Simulation summary

According to GGA-PBEsol, Ta$_3$WAs$_4$ (Cc, no. 9) has a formation energy from the elements of -0.42 eV/atom.

At the MACE-MPA-0 (machine-learned potential) level, Mg$_2$Zn$_3$O$_5$ (Imm2, no. 44) shows a formation energy from the elements of -2.05 eV/atom.

At the GGA-PBEsol level, HgBe$_2$SeTe$_2$ (C222, no. 21) shows a formation energy from the elements of -0.15 eV/atom.

According to PET-OMat-S (machine-learned potential), PtPd$_2$Au (P4/mmm, no. 123) has a formation energy from the elements of -0.06 eV/atom.

At the r²SCAN level, Sn3Ge7Si6 (R3m) shows a formation energy from the elements of 0.09 eV/atom.

At the r²SCAN level, ScHfTi$_2$N$_4$ (P2/m, no. 10) shows a formation energy from the elements of -2.05 eV/atom.

At the mBEEF level, ZnWO4 (P1) (remark: doubtful: it includes the strain energy of another functional's geometry) shows a formation energy from the elements of -1.99 eV/atom. When ZnWO4 (monoclinic, P2/c) is measured, the formation enthalpy is -1230.9 kJ/mol (298 K).

According to MACE-MPA-0 (machine-learned potential), Mn$_2$Ir (Fd$\bar{3}$m, no. 227) has a formation energy from the elements of -0.08 eV/atom.